Simulation summary

formula	symmetry	case	method	remark	result
Ni2Al3	P-3m1	Au impurity, chemical-potential range limited by precipitation of the pure elements or by vacancies forming spontaneously, without other compounds as competing phases	RPBE on r²SCAN geometries	the same calculation in r2SCAN missed its lab check; this route is in doubt	equilibrium activation energy Q for diffusion via Ni vacancies in the Ni-rich limit, measured from its lowest-energy site 5.06 eV; Ni-rich equilibrium activation enthalpy of diffusion via V_Al, with its most stable site as the zero of energy 2.49 eV; Al-rich equilibrium activation enthalpy of diffusion via V_Ni, with its most stable site as the zero of energy 2.85 eV; equilibrium activation energy Q for diffusion via Al vacancies in the Al-rich limit, measured from its lowest-energy site 5.25 eV
trinickel silicide (Ni3Si)	Pm-3m	Re impurity, chemical-potential range limited by precipitation of the pure elements or by vacancies forming spontaneously, without other compounds as competing phases	RPBE on r²SCAN geometries	the same calculation in r2SCAN missed its lab check	equilibrium activation energy Q for diffusion via Ni vacancies in the Ni-rich limit, measured from its lowest-energy site 3.31 eV; Si-rich equilibrium activation enthalpy of diffusion via V_Ni, with its most stable site as the zero of energy 1.74 eV